Calculated properties

At the HSE06 hybrid DFT level, TiCuRbN$_{2}$ (P$\bar{4}$m2, No. 115) shows a calculated band gap of 1.88 eV.

At the HSE06@PBE level, AsCl$_{3}$ (P2$_{1}$2$_{1}$2$_{1}$, No. 19) (-2% uniaxial strain along [001]) shows a calculated lowest direct band-gap energy E$_{dir}$ of 5.281 eV.

At the MACE-MPA-0+D3(BJ) (machine-learned potential) level, In2GaAl3N6 (P31m) shows a cell volume per atom of 12.2 Å^3/atom.

According to SCAN, TiFe$_{2}$BaO$_{6}$ (R3, No. 146) (+2% uniaxial strain along [0001], other dimensions held) (remark: doubtful) has an electron band mass of 6.03 m_e.

At the HSE06@PBE level, Sn$_{2}$HfSiO$_{8}$ (Cmmm, No. 65) (+3% biaxial strain in the (001) plane, other dimensions held) shows a calculated lowest direct band-gap energy E$_{dir}$ of 3.513 eV.

At the MACE-MPA-0 (machine-learned potential) level, CuCdCl$_{4}$ (I$\bar{4}$, No. 82) shows a bulk modulus K of 8 GPa.

According to DFT-LDA, a freestanding sheet of NiSe has an E$_{vac}$ − E$_{F}$ of 4.84 eV.

According to GGA-PBE, GaAlN2 (P3m1) (remark: without LO-TO splitting) has a maximum zone-center phonon frequency (no LO-TO splitting) of 684 cm⁻¹.